Simulation summary

compound; case; theory; remark; result
amorphous InGaZnO4 of low density (5.53 g/cm³); "O atom (bonded to 1 In, 1 Ga and 1 Zn; to 1 In, 1 Ga and 2 Zn without the defect; 2.81 Å from the defect) at interstitial H (charge -1; as H on metal; nearest metals Ga at 1.6 Å, In at 2.5 Å, In at 2.5 Å, Zn at 2.6 Å and Ga at 2.6 Å)"; LAK on r2SCAN geometries; "such values missed their lab check; a learned potential made the glass; usually not the lowest form at this charge"; C_Q (e²qQ/h) of ¹⁷O 4.50 MHz
the 180° domain wall on (31-40) in wurtzite AlN; an IDB* with a kink every 3½ cells, whose step moves those kinks, at +5% biaxial strain across the polar axis; r2SCAN+rVV10; not checked against measurements; "DW energy 217.1 mJ/m²; domain-wall migration barrier per unit area 82.2 mJ/m²; critical field for barrierless motion of the entire domain wall at 0 K 17 MV/cm; ΔP (across the wall) 222.1 μC/cm²"
H–Si(111) (one Si–H bond per top-layer atom); Ru atom (bonded to 4 O) of intact adsorbed RuO4, 0.87 nm⁻² coverage; r2SCAN+rVV10; "at best metastable, as a reacted form is lower; a bond of the surface opens"; "Ru-O bond length (min) 1.67 Å; max. Ru-O bond distance 1.90 Å; height h above the top non-H atom of the adsorbate-free slab 3.1 Å"
interstitial H in a stack of orthorhombic Hf0.5Zr0.5O2 between TiN(111) electrodes with 5.6 more O per nm²; 5.6 Å from the electrode's outer plane at interface 1, in the orthorhombic Hf0.5Zr0.5O2, 6.3×10¹³ per cm²; r²SCAN; one site in one model; "Bader electron transfer from the defect to the electrode -0.38; q_B(H), the net Bader charge -0.54 e; shortest bond length of the H atom, to Zr 2 Å"
F adatom on a bare Pt(111) slab; adsorbate density 0.94 nm^-2; RPBE; the same calculation in r2SCAN+rVV10 missed its lab check; "adsorbate binding energy E_b (more negative = stronger binding) -2.71 eV; adsorption energy relative to ½ F₂ -1.73 eV"
fluorinated monoclinic HfO2(001), with 7.6 bridging F per nm²; "surface O atom (bonded to 3 Hf; 1.7 Å below the surface's top heavy atom; one of 4 alike)"; r2SCAN ΔSCF on r2SCAN+rVV10 geometries; "its lab check passed, but had no case like this; one of several forms of this termination; the surface is metastable, as it has a lower form"; "O 1s XPS binding energy on the vacuum scale with single-line experimental calibration 536.38 eV; O 1s binding energy shift relative to the substrate peak -0.05 eV; initial-state term of ΔE_B(O 1s) relative to the substrate line -0.26 eV; O 1s final-state shift vs. the substrate line 0.21 eV"
near-interfacial V_O defect with one N atom added, a-SiO₂ on a-InGaZnO₄, model #2; 5.7 angstroms inside the SiO₂ (amorphous) from interface 1; HSE06; "one site in one model; shallow levels aren't counted"; "q(E_F = E_VBM), a-InGaZnO₄ 1 e; q at E_F = E_CBM of amorphous InGaZnO₄ -1 e"
Co native oxide surface model: wurtzite CoO(0001), 5.7 OH/nm², all bridging; "tricarbonyl(trimethylenemethane)ruthenium adsorbed on a full inhibitor layer of acetylacetone (enol) (bound by Hacac + OH* → C5H7O2* + H2O; 2.8 per nm²), 1.40 nm² supercell"; transition-state theory on optB88-vdW//r2SCAN+rVV10; "not checked against measurements; this method nearly closes the oxide's gap; with estimated vibrations"; "Arrhenius E_des for intact molecular desorption at 250 °C 0.64 eV; common logarithm of k_des in s⁻¹ for the molecularly adsorbed species leaving intact at 150 °C 9.9; common logarithm of k_des in s⁻¹ for the molecularly adsorbed species leaving intact at 250 °C 11.4; common logarithm of k_des in s⁻¹ for the molecularly adsorbed species leaving intact at 350 °C 12.4"
Cl-covered GaAs(110) at a coverage of 17.7 Cl atoms/nm², starting from the clean surface; removal of one surface atom as GaCl3(g), 1.35 nm² surface cell; RPBE//r2SCAN+rVV10; "not checked against measurements; a rebuilt layer, which a real surface needn't reach; an upper bound"; removal energy at the easiest site found, with any ligands taken from the surface -0.18 eV
an N dangling bond (backed by two Si) near the interface of Si3N4 on Si(001); 1.6 Å into the amorphous Si3N4 from interface 1, total charge 0, reaction: N• + H2 → N-H + H; r²SCAN; "one path at one site in one model; the bonds that change differ from those named; not checked against measurements"; "E_a,fwd 1.27 eV; reverse barrier 0.79 eV; reaction energy (negative = exothermic) 0.47 eV"
(101̄0) surface of LaCl₃; reaction LaH2* + Cl* + H2(g) → LaH3* + HCl(g) at a top La atom (originally bonded to 8 Cl), 1.96 nm² surface cell; RPBE//r2SCAN+rVV10; not checked against measurements; reaction energy of the ligand's uptake 1.64 eV
a free-standing (100) film of 8 cation layers cut from tetragonal (P42/nmc) ZrO2; indexed on a 3.6 × 3.6 × 5.2 Å cell, with 1 NH3 taken up on each face per 37 Å² cell; r2SCAN on r2SCAN+rVV10 geometries; not checked against measurements; polymorph energy of the bulk from which the slab was cut, measured from the monoclinic (P21/c) bulk 79.8 meV per cation